First-principles data

Q: What does DFT (r2SCAN) give for a neutral Ni vacancy (13-fold site) in PtNi3Si2 (P4mm) (24-atom cell)?
A: The average outward movement of the atoms coordinating the defect site is -0.005 Å and the greatest distance moved by any host atom is 0.074 Å.

Q: What does DFT (r2SCAN) give for a neutral vacancy on the Co sublattice (V_Co) in CoPt3Cu2 (Pmm2, no. 25) (36 atoms/cell)?
A: The average outward movement of the atoms coordinating the defect site is -0.011 Å and the greatest distance moved by any host atom is 0.078 Å.

Q: What does DFT (r2SCAN) give for a neutral vacancy on the Mo sublattice (V_Mo) (next to 2 Mo and 6 W) in W5Mo3 (Pmm2, no. 25) (32 atoms/cell)?
A: The average outward movement of the atoms coordinating the defect site is -0.025 Å and the greatest distance moved by any host atom is 0.032 Å.

Q: What does DFT (r2SCAN) give for a neutral vacancy on the S sublattice (V_S) (6-fold site) in Ba6ZrS8 (Fm-3m, no. 225) (30 atoms/cell)?
A: The average outward movement of the atoms coordinating the defect site is 0.007 Å and the greatest distance moved by any host atom is 0.014 Å.

Q: What does DFT (r2SCAN) give for a neutral vacancy on the Al sublattice (V_Al) (next to 3 Al, 12 Co and 1 Ta) in TaNbCo8Al2 (P3m1, no. 156) (36 atoms/cell)?
A: The average outward movement of the atoms coordinating the defect site is -0.027 Å and the greatest distance moved by any host atom is 0.212 Å.

Q: What does DFT (r2SCAN) give for neutral Ga on the In site (Ga_In) (site 1 of 3) in In3Ga4AlP8 (Pm, no. 6) (32 atoms/cell)?
A: The average outward movement of the atoms coordinating the defect site is -0.132 Å and the greatest distance moved by any host atom is 0.138 Å.

Task: estimate the DFT (r2SCAN) result for a neutral Si vacancy in BaZnAlSi2 (I-4m2) (25-atom cell).
Answer: average outward movement of the atoms coordinating the defect site 0.022 Å and greatest distance moved by any host atom 0.153 Å

Q: What does DFT (r2SCAN) give for a neutral vacancy on the C sublattice (V_C) (next to 2 Hf, 3 Nb and 1 W) in HfNb4WC4 (P-1, no. 2) (30 atoms/cell)?
A: The average outward movement of the atoms coordinating the defect site is 0.032 Å and the greatest distance moved by any host atom is 0.105 Å.

Task: estimate the DFT (r2SCAN) result for a neutral Cu vacancy (site 1 of 4) in HfCu8In3 (P3m1) (36-atom cell).
Answer: average outward movement of the atoms coordinating the defect site -0.073 Å and greatest distance moved by any host atom 0.086 Å

Task: estimate the DFT (r2SCAN) result for a neutral vacancy on the Sc sublattice (V_Sc) in ScGa2AlN4 (P-4m2, no. 115) (32 atoms/cell).
Answer: average outward movement of the atoms coordinating the defect site 0.346 Å and greatest distance moved by any host atom 0.353 Å

Q: What does r²SCAN+rVV10 give for a neutral vacancy on the Te sublattice (v_Te) (site 4 of 5) in Mo3VS3Te5 (P1, no. 1) (24 atoms/cell)?
A: The average outward movement of the atoms coordinating the defect site is 0.101 Å and the greatest distance moved by any host atom is 0.503 Å.

Task: estimate the DFT (r2SCAN) result for a neutral vacancy on the In sublattice (V_In) (site 7 of 8) in In8P7Sb (R3m, no. 160) (48 atoms/cell).
Answer: average outward movement of the atoms coordinating the defect site -0.486 Å and greatest distance moved by any host atom 0.752 Å

Q: What does DFT (r2SCAN) give for neutral Zr on the Nb site (Zr_Nb) in Zr4TiNbN6 (P3m1, no. 156) (48 atoms/cell)?
A: The average outward movement of the atoms coordinating the defect site is 0.014 Å and the greatest distance moved by any host atom is 0.115 Å.

Task: estimate the DFT (r2SCAN) result for a neutral vacancy on the Sr sublattice (V_Sr) (site 2 of 2) in Sr3FeCu2O9 (P-3, no. 147) (45 atoms/cell).
Answer: average outward movement of the atoms coordinating the defect site 0.100 Å and greatest distance moved by any host atom 0.136 Å

Task: estimate the DFT (r2SCAN) result for neutral Rh on the vanadium site (Rh_V) (next to 8 V) in V8Rh (I4/mmm, no. 139) (27 atoms/cell).
Answer: average outward movement of the atoms coordinating the defect site 0.017 Å and greatest distance moved by any host atom 0.025 Å

Q: What does DFT (r2SCAN) give for a neutral vacancy on the Sr sublattice (V_Sr) (next to 12 Al, 3 Ca and 1 Sr) in Sr3CaAl8 (Cm, no. 8) (36 atoms/cell)?
A: The average outward movement of the atoms coordinating the defect site is -0.050 Å and the greatest distance moved by any host atom is 0.226 Å.